DD-PBE0 on HSE06 geometries gives an iridium dopant on a zirconium site in baddeleyite (zirconia) (charge -2, spin 1/2, about C1 symmetry, nucleus: Zr with 7 O at 2.03 to 2.29 Å, 3.81 Å from the atom with the most spin) (remark: not checked against measurements; this charge is never the stable one) a quadrupole coupling eQVzz/h of ⁹¹Zr of -26.4 MHz.

r2SCAN + T-matrix gives a vacancy on the N sublattice of w-aluminum nitride (in the q = +1 charge state) (remark: not checked against measurements; the defect's scattering is probably a little low; a charged defect's resonance can depend on the cell's size; a lower structure may have been missed; this charge state may not be the stable one) a lowest resonant phonon-scattering frequency (sharp or broad, from the scattering phase shifts) of 5.3 THz.

HSE06+D3(BJ)//r2SCAN+rVV10 gives Re_2 cluster on the hydroxylated (-111) surface of monoclinic HfO2 with 2.3 nm⁻² terminal OH and 2.3 nm⁻² bridging OH (most stable isomer identified, with any surface reaction) (remark: the same calculation in r2SCAN+rVV10 missed its lab check; it reacts with the surface, and a lower structure may well be missing) a binding energy per atom against free atoms (positive if bound) of 3.40 eV.

harmonic transition-state theory on RPBE//rev-vdW-DF2 gives the elementary step CH3CH(CH3)OH* → CH3CH(CH2)OH* + H* on CH3-covered Ru(0001) with 5.9 preadsorbed CH3 per nm² (slab cell with a surface area of 1.02 nm²) (remark: may be too fast, as any rise to the separated fragments isn't counted; the reactant is unbound in this method, so this means little) a log10 of the forward rate constant in s⁻¹ (200 °C) of 0.8, a log10 of the forward rate constant in s⁻¹ (300 °C) of 2.7 and a log10 of the forward rate constant in s⁻¹ (400 °C) of 4.1.

DFT-r2SCAN gives an O atom (bonded to 3 Ga; 2.88 Å from the defect) at interstitial H (charge -1; as H on metal; nearest metals Ga at 1.5 Å, Ga at 2.6 Å, Ga at 3.4 Å, Ga at 3.4 Å and Ga at 3.5 Å) in Ga2O3 in the amorphous state (remark: such values missed their lab check; a learned potential made the glass; usually not the lowest form at this charge) a quadrupole coupling C_Q of ¹⁷O of 4.05 MHz and a field-gradient asymmetry η of 0.59.

r2SCAN on HSE06 geometries gives a vanadium dopant on a silicon site in sinoite (disilicon dinitride oxide) (charge -1, spin 1, about C1 symmetry, nucleus: N with 2 Si at 1.67 Å and 1 V at 1.95 Å, 1.95 Å from the atom with the most spin) a net spin on the atom (in its Voronoi cell) of 0.033 electrons.

HISS gives interstitial H near the interface of Al2O3 on In-terminated InP(001) (0.7 Å into the amorphous Al2O3 from interface 2, the lower cation-terminated (001) face of InP against Al2O3, bonded to 1 O at charge +1, bonded to 1 In at charge -1) (remark: one site in one model; one charge is only metastable; includes a wider rearrangement of the stack; its depth differs with its charge; the same calculation in HSE06 missed its lab check) a transition level above valence band of InP (+1/-1) of 2.06 eV.

HSE06 on r2SCAN geometries gives an O atom (bonded to 2 In and 1 Ga; 3.23 Å from the defect) at an O vacancy (charge +2; the missing O was bonded to 1 In, 1 Ga and 2 Zn; nearest metals In at 2.2 Å, Zn at 2.3 Å, Ga at 2.5 Å, Zn at 2.6 Å and In at 3.6 Å) in amorphous In-Ga-Zn oxide (In:Ga:Zn = 3:2:1) (remark: such values missed their lab check; a learned potential made the glass; includes a lasting rearrangement of the glass) a quadrupole coupling C_Q of ¹⁷O of 4.49 MHz.

RPBE//r2SCAN+rVV10 predicts that the reaction Ba(py)* + pyridine(g) → Ba(py)2* (py = pyridine) at a top Ba atom (originally bonded to 7 F) on BaF2 (111) surface (1.48 nm² slab cell) (remark: not checked against measurements; a state may be metastable) has a reaction energy of the ligand's uptake of 0.28 eV.

rev-vdW-DF2//r2SCAN+rVV10 predicts that the reaction RuCp2 → C10H9Ru* + H* (dissociative adsorption) on bare Ir(111) (1.02 nm² cell) (remark: r2SCAN+rVV10 missed its lab check on barriers; a barrierless path may exist; the saddle may be that of another motion) has an activation barrier (from the adsorbed state) of 0.17 eV, a transition-state energy (relative to the separated reactants) of -0.53 eV, a reverse barrier of 0.64 eV and an overall barrier (largest rise from any state to a later one) of 0.17 eV.

PBE0-D3(BJ)//ωB97X-D3(BJ) gives the gas-phase reaction Ta(OH)3I2 + H2O → Ta(OH)4I + HI (remark: the same calculation in ωB97M-V missed its lab check on transition metals' reaction enthalpies) a reaction enthalpy at 298 K of 0.8 kJ/mol.

HSE06 on r2SCAN geometries gives an O atom (bonded to 4 Zn; 2.61 Å from the defect) at an O vacancy holding one H (charge +1; as H on metal; the missing O was bonded to 4 Zn; nearest metals Zn at 1.9 Å, Zn at 2.0 Å, Zn at 2.2 Å, Zn at 2.3 Å and Zn at 2.7 Å) in amorphous indium-zinc oxide (1:5 In:Zn) (remark: such values missed their lab check; a learned potential made the glass) a quadrupole coupling C_Q of ¹⁷O of -3.19 MHz.